Ti8FeCu3 in P4/mmm, (001) surface, no spin
functional: DFT-r2SCAN
surface energy: 1.91 J m⁻²

tetragonal Nb5Ge3 (110) surface
functional: DFT-r2SCAN
surface energy: 2.28 J m⁻²

W2Al (103) surface in I4/mmm
functional: DFT-r2SCAN
surface energy: 2.60 J m⁻²

Tb2Ir2Sn (101) surface in C2/c
functional: DFT-r2SCAN
surface energy: 1.22 J m⁻²

AsTeSe4 (100) surface in C2/m
functional: r²SCAN+rVV10
surface energy: 0.19 J m⁻²

ThB12 in Fm-3m, (311) surface
functional: r²SCAN+rVV10
surface energy: 3.04 J m⁻²

RuBe3 (213) surface in I4/mmm
functional: DFT-r2SCAN
surface energy: 2.51 J m⁻²

Ba24TiSi7O40 (112) surface in I-4m2
functional: DFT-r2SCAN
surface energy: 0.79 J m⁻²